GaN:P (wurtzite, 8.33% of anion sites substituted), fully relaxed Ga₄₈P₄N₄₄ supercell, single-domain
functional: LDA
remark: not checked against measurements
e33: 0.75 C m⁻²
e31: -0.38 C m⁻²
e15: -0.27 C m⁻²
e31,f: -0.56 C m⁻²